DFT results

[DFT-r2SCAN] FeLa2Rh4Sb3 in P-4m2, no. 115, lattice parameters set to La2Rh4FeAs3 values: magnetic moment = 0.30 μB per atom